Calculated properties

HSE06 hybrid DFT predicts that Ru on the In site (Ru_In) in bixbyite In₂O₃ [Ia3̄, cubic] (energetically preferred configuration in each charge state) (remark: the supercell may bias an open shell's anisotropy; not checked against measurements) has a thermodynamic transition level ε(+1/0) relative to the valence band maximum at a hydrostatic volumetric strain of -1.5% of 2.477 eV, a thermodynamic transition level ε(+1/0) relative to the valence band maximum at a hydrostatic volumetric strain of +1.5% of 2.464 eV, a defect level (+1/0) above Ev with -2% biaxial strain in the (001) plane, in the energetically preferred orientation of 2.448 eV, a defect level (+1/0) above Ev with +2% biaxial strain in the (001) plane, in the energetically preferred orientation of 2.457 eV, a Fermi level above EV at which the stable charge state changes between +1 and 0, for the lowest-energy defect orientation at -1% strain under uniaxial stress along [110] of 2.475 eV and a Fermi level above EV at which the stable charge state changes between +1 and 0, for the lowest-energy defect orientation at +1% strain under uniaxial stress along [110] of 2.468 eV. RPBE//rev-vdW-DF2 gives the reaction Ru(chd)(CO)3* → Ru(cyclo[CH2CHCHCHCHCH])(CO)3* + H* on Ru(0001) precovered with 7.5 CO per nm² (1.59 nm² cell, chd: 1,3-cyclohexadiene) (remark: the barrier may be too high, as the path starts above the reactants' lowest state; it binds differently on the clean surface; the clean surface's cell may differ in width) an ETS(covered) − ETS(clean), both relative to the gas phase of 2.89 eV.